gaseous PtI2 (name: platinum diiodide) was studied in G0W0@ωB97X-D3(BJ)//ωB97X-D3(BJ) (remark: not checked against measurements), where its IE of occupied level 7, numbered from the top with degenerate levels merged equals 10.7 eV, its IE of occupied level 8, numbered from the top with degenerate levels merged equals 10.9 eV, its IE of occupied level 9, numbered from the top with degenerate levels merged equals 11.1 eV, its IE of occupied level 10, numbered from the top with degenerate levels merged equals 12.8 eV, its IE of occupied level 11, numbered from the top with degenerate levels merged equals 13.5 eV and its IE of occupied level 12, numbered from the top with degenerate levels merged equals 14.0 eV.
Within DFT-r2SCAN, an In atom (neighbours O at 2.05, 2.06, 2.11 and 2.23 Å; H at 2.10 Å; nearest metal In at 3.30 Å; 2.1 Å from the defect) at an O vacancy holding two H (charge +2; as one H on metal and a hydroxyl; the missing O was bonded to 4 In; nearest metals In at 2.2 Å, In at 2.2 Å, In at 2.2 Å, In at 2.7 Å and In at 3.8 Å) in amorphous In-Ga oxide (In:Ga = 3:1) (remark: not checked against measurements; a learned potential made the glass; without the cell's charged background, about 0.2 eV higher per unit of positive charge; with the core hole its sign may differ) is found to have an In 1s binding energy shift without final-state effects, relative to the In average in the defect-free film of 0.75 eV and an initial-state chemical shift of the In 1s XPS binding energy from the same atom's defect-free value of 0.63 eV.
A Zn atom (bonded to 4 O; 3.34 Å from the defect) at an O vacancy holding two H (charge 0; as two H on metals; the missing O was bonded to 1 Ga and 3 Zn; nearest metals Ga at 1.8 Å, Zn at 2.0 Å, Zn at 2.7 Å, Zn at 2.8 Å and Zn at 3.1 Å) in non-crystalline Ga-Zn oxide of metal composition Ga:Zn = 1:5 was studied in HSE06 on r2SCAN geometries (remark: such values missed their lab check; a learned potential made the glass), where its ⁶⁷Zn quadrupole coupling C_Q (eQV_zz/h) equals 14.3 MHz.
Within HSE06-D3(BJ)//r2SCAN+rVV10, the reaction MnBr2* → Mn vacancy + MnBr2(g) at a top Mn atom (originally bonded to 5 Cl) on MnCl2(10-14) (1.58 nm² cell) (remark: not checked against measurements) is found to have an energy to desorb the etch product of 3.08 eV.
N on O's site next to N on O's site in hexagonal La2O3 (P-3m1) (charge +3, spin 1/2, on the O site with 4 La at a mean 2.39 Å and the O site with 4 La at a mean 2.39 Å, about Ci symmetry, nucleus: O with 6 La at 2.35 to 2.87 Å, 4.58 Å from the atom with the most spin, mean of 2 alike) was studied in DFT-HSE06, where its isotropic ¹⁷O HFCC equals -0.84 MHz, its anisotropic part b of the ¹⁷O hyperfine interaction (A∥ = a_iso + 2b) equals -0.75 MHz, its nuclear quadrupole coupling constant of ¹⁷O equals 1.28 MHz, its asymmetry parameter η equals 0.89, its local spin population from Voronoi analysis equals 0.003 electrons and its PAW-sphere p spin population of the atom equals 0.003 electrons.
An oxygen vacancy defect next to hafnium incorporated on the aluminum sublattice in alpha-aluminum oxide (ground-state configuration in each charge state) was studied in DFT-HSE06 (remark: not checked against measurements), where its relaxation volume for q = +1, EF at the VBM equals 6.5 Å3, its relaxation volume ΔV_rel of the +1 charge state, Fermi energy at the conduction band edge equals 14.8 Å3, its dΔE_f/dε for (001) in-plane biaxial strain (positive in tension), q = +1, εF = 0 at the VBM equals -127 meV/%, its lowest slope of formation energy vs. tensile strain among defect orientations, uniaxial stress along [100], charge +1, Fermi level at the valence band maximum equals -48 meV/% and its strain coefficient of the formation energy (tension positive) for uniaxial loading along [100] with free lateral relaxation, most positive over orientations, charge +1, Fermi level at EV equals -41 meV/%.
Within DFT-HSE06, barium incorporated on the zinc sublattice in indium gallium zinc oxide (R3m) is found to have a max. stable charge state q of 1 e and a minimum stable charge state of 0.00 e.
Within binary-encounter-Bethe (BEB) theory on G0W0 levels//ωB97X-D3(BJ), gaseous Nb(NH2) (name: amidoniobium) (remark: not checked against measurements) is found to have a Maxwellian-averaged ionization rate coefficient at an electron temperature of 2 eV of 2.3e-15 m³/s, a Maxwellian-averaged ionization rate coefficient at an electron temperature of 3 eV of 9.9e-15 m³/s, a Maxwellian-averaged ionization rate coefficient at an electron temperature of 5 eV of 3.6e-14 m³/s and a Maxwellian-averaged ionization rate coefficient at an electron temperature of 10 eV of 1.2e-13 m³/s.
Within DFT-HSE06, C on N's site next to Ti on Al's site in wurtzite AlN (P63mc) (charge -1, spin 1/2, about Cs symmetry, nucleus: N with 3 Al at 1.85 to 1.86 Å and 1 Ti at 2.10 Å, 2.1 Å from the atom with the most spin) is found to have a ¹⁴N isotropic hyperfine coupling constant of -3.31 MHz, a ¹⁴N dipolar HFCC A_dip (A∥ = A_iso + 2A_dip) of 1.43 MHz, a quadrupolar coupling constant CQ for nitrogen-14 of 0.37 MHz, an asymmetry parameter η of 0.66, a local spin population from Voronoi analysis of 0.037 electrons and a PAW-sphere s spin population of the atom of -0.001 electrons.
Within r2SCAN molecular dynamics, a lattice N atom given an initial recoil energy in boron nitride (hexagonal BN structure, atom with 3 B neighbours, 192 atoms at 0 K, lattice from r2SCAN+rVV10, recoil direction [-0.1 -0.52 0.62 1] (77° from a bond), passing 1.2 Å from the B atom 3.0 Å along the path, one run with a 24.8 eV recoil) is found to have a PE at 25.64 fs, referenced to the perfect lattice of 16.70 eV, a PE at 38.74 fs, referenced to the perfect lattice of 16.23 eV, a PE at 58.81 fs, referenced to the perfect lattice of 18.45 eV, a PE at 88.11 fs, referenced to the perfect lattice of 17.00 eV and a PE at 130.6 fs, referenced to the perfect lattice of 15.59 eV.
the reaction Hf(NH2)CpCl3* → HfCpCl3* + NH2* on Hf/N-terminated HfN(100) was studied in RPBE//rev-vdW-DF2, where its forward activation barrier from the adsorbed reactant equals 1.16 eV.
Within binary-encounter-Bethe (BEB) theory on Hartree-Fock orbitals with an ωB97M-V threshold, gaseous Si(vinyl)Cl3 (name: trichloro(vinyl)silane) (remark: this method missed its lab check) is found to have a σ_max (total electron-impact ionization) of 15.8 Å².